Calculated properties

With DFT-PBEsol, we obtain for a substitutional Zn impurity at the Cd site in potassium cadmium trichloride [No. 74] (site fraction 1/6) a substitution energy E_sub of 0.14 eV.
Calculations on Ta₂NbVN₄ [No. 187] with DFT-PBEsol yield a calculated E_g of 0.00 eV.
Calculations on a neutral Al-site vacancy (next to 8 Al and 4 Ti) in TiCrAl₆ [No. 123] (supercell of 32 atoms) with PBEsol+DMFT yield a maximum long-time d-shell magnetic moment in the paramagnetic phase of 1.803 μB and a max. d-shell μ_inst of 2.572 μB.
With DFT-HSE06, we obtain for aluminum nitride [No. 136] a calculated widest gap in the density of states around E_F of 5.217 eV and a calculated energy gap between occupied and unoccupied states of 5.217 eV. In the lab, AlN (wurtzite, P63mc) shows a band gap of 6.2 eV (298 K).
With optB86b-vdW, we obtain for a slab model of the (010) surface of Pt₅Ni (slab thickness of about 12 Å) a net magnetization of 0.23 μB/atom.
Calculations on a substitutional Bi impurity at the Ta site in Hf₃TaMn₄ [No. 123] (site fraction 1/4) with r2SCAN+rVV10 (remark: doubtful) yield a substitution energy E_sub of 1.50 eV.
Calculations on the Sr₆Pt₂Pd (10-11) surface [No. 162] (film thickness 14.1 Å) with DFT (LDA) yield a work function Φ of 1.72 eV.
With DFT-r2SCAN, we obtain for FePt₅Ni₆ [No. 71] a net magnetization of 0.84 μB/atom.